First-principles data

GGA-PBEsol gives a neutral Hf-on-Mn antisite in Hf4Mn (I4/m) (25-atom cell) a DOS near E_F (about ±0.4 eV) of 1.067 states/eV per atom.

r²SCAN predicts that a Ga atom occupying a Mo lattice site (Ga_{Mo}) in AlB2-type molybdenum diboride (on 1 of 8 sublattice sites) has an a-axis length of 3.011 Å, a lattice parameter c of 3.352 Å, a mean distance between the dopant and its 12 nearest neighbours of 2.412 Å and a relative change in volume per atom of 0.422 %.

SCAN gives Zn2TaN3 (Cmc21, #36) a computed minimum direct band gap of 2.762 eV.

r²SCAN predicts that the (010) surface of Ta3W2Mo2 (P-1) (11.9 Å film) has an E_surf of 3.36 J/m^2.